Simulation summary

We ran PBEsol on HSE06 geometries on the B_{Ga}-In_{Ga} associate in wurtzite GaN in P6_3mc (charge +1, spin 1/2, about C1 symmetry, nucleus: Ga with 4 N at 1.93 to 1.95 Å, 1.93 Å from the atom with the most spin, the lower in isotropic coupling's size of 2 such) (remark: the isotropic part lacks core polarization) and found that its ⁶⁹Ga isotropic hyperfine coupling is -77.4 MHz and its axial hyperfine coupling constant b of ⁶⁹Ga (with A∥ = a + 2b) is -1.48 MHz.